We ran HSE06 on r²SCAN+rVV10 geometries on antipolar orthorhombic HfO$_2$ (Pbca) with 6.25% of the cations replaced by Al and 3.12% of the anions by F (cell and ions relaxed to zero stress, single Hf$_{30}$Al$_2$O$_{62}$F$_2$ SQS cell) (remark: not checked against measurements) and found that its highest filled level relative to the polar Pca21 phase's (aligned at the anions) is 0.09 eV and its lowest empty level relative to the polar Pca21 phase's (aligned at the anions) is -0.17 eV.
We ran r²SCAN on Sn on Si's site at the Lomer edge dislocation in Si (Fd-3m) (Burgers vector 1/2⟨110⟩, line along ⟨110⟩, glide plane (001), core structure: 5/7 ring, one defect per 15.4 Å of line) (remark: this method missed its lab check; the crystal between the cell's cores is strongly sheared) and found that its binding energy to the dislocation (positive if they attract, charge 0) is 0.99 eV.
We ran r²SCAN on Be substituting for Cu at the (111) coherent twin boundary in copper (Fm$\bar{3}$m) and found that its distance from Be to its nearest atom (on the site nearest the fault plane) is 2.491 Å, its Bader charge of Be (far from the fault) is 1.27 e, its distance from Be to its nearest atom (far from the fault) is 2.491 Å and its relaxation volume (far from the fault) is -2.8 Å³.
We ran CCSD(T)//PBE0-D3(BJ) on the gas-phase reaction SiH2Br2 + H2O → SiHBr2(OH) + H2 (remark: not checked against measurements; the barrier from the reactants' complex may be much higher) and found that its activation enthalpy at 298 K (one step, from separated reactants) is 143.2 kJ/mol.
We ran optB88-vdW//rev-vdW-DF2 on SiCl$_2$OH* dissociation to SiCl$_2$* and OH* on the silicon-terminated hexagonal MoSi$_2$(10$\bar{1}$1) surface (remark: the same calculation in rev-vdW-DF2 missed its lab check) and found that its activation barrier from the adsorbed reactant is 0.15 eV.
When the process WOCl$_4$(g) + e⁻ → WCl$_4$(g) + O⁺(g) + 2e⁻ is calculated with ωB97M-V//ωB97X-D3(BJ) (remark: not checked against measurements), the thermochemical threshold energy at 0 K is 19.60 eV.
When Ta$_5$N$_6$ (P6$_3$/mcm) (structure optimized with r2SCAN) is calculated with r²SCAN with spin–orbit coupling, the mean Fermi velocity is 3.24 ×10⁵ m/s.
When C54 TiSi2(001) with one surface Ti vacancy per cell (157 Å² surface cell, with a the shortest axis and c the longest) is calculated with r²SCAN + Boltzmann transport (remark: this method missed its lab check on pure metals; the bare face reconstructs in this cell), the diffuseness 1 - p of electron scattering (share of drift momentum lost, 0 if specular) is 0.709, the added resistivity times thickness per surface of a thick film (averaged over current directions) is 11.65 μΩ cm nm, the added resistivity times thickness per surface of a thick film (current along [100]) is 12.44 μΩ cm nm, the added resistivity times thickness per surface of a thick film (current along [010]) is 10.85 μΩ cm nm, the diffuse-scattering cross-section per defect is 70.2 Å² and the rise in resistivity times thickness over the clean surface's, scaled to one defect per nm² is 11.53 μΩ cm nm.
We ran RPBE//r²SCAN+rVV10 on H/W(110) with 14.2 H atoms nm⁻² adsorbed on the originally clean surface (surface area of 0.85 nm² per cell) (remark: r2SCAN+rVV10 missed its lab check on level shifts) and found that its work function is 4.23 eV and its change in work function from the unmodified surface is -0.41 eV.
We ran r²SCAN+rVV10 on the reaction O-H* + SiMe(NMe2)3 → O-SiMe(NMe2)2* + HNMe2 (SiMe(NMe2)3 = tris(dimethylamino)(methyl)silane) on amorphous SiO$_2$ with 4.1 OH/nm² (A = 1.45 nm² per cell) (remark: this method missed its lab check on barriers; one patch of a glass that a learned potential made; the slab has a lower form) and found that its activation barrier (from the adsorbed state) is 0.77 eV, its transition-state energy (relative to the separated reactants) is -0.50 eV and its largest barrier from a minimum on the path itself is 0.91 eV.
We ran HSE06 on tetragonal (P42/nmc) Hf0.5Zr0.5O2 with Lu on 12.5% of the cation sites and Nb on 12.5% of the cation sites (stress-free, one quasi-random Hf12Zr12Lu4Nb4O64 cell) (remark: not checked against measurements) and found that its mean optical permittivity is 4.61.
When C$_2$H$_6$* dissociation to 2 CH$_3$* on the Al termination of Al$_3$Ti(110) is calculated with harmonic transition-state theory on r²SCAN+rVV10//rev-vdW-DF2 (remark: the same calculation in rev-vdW-DF2 missed its lab check on barriers), the log10 of the forward rate constant in s⁻¹ (200 °C) is -17.0, the log10 of the forward rate constant in s⁻¹ (300 °C) is -12.0, the log10 of the forward rate constant in s⁻¹ (400 °C) is -8.4, the log10 of the backward rate constant in s⁻¹ (300 °C, per site at unit coverages) is -8.3 and the log10 of the reaction probability per collision from the gas (300 °C) is -24.1.